formula	space group	system	method	remark	ω_max(Γ) [cm^-1]
C10H9NO2	P21	at 1 GPa	rVV10	without LO-TO splitting	3139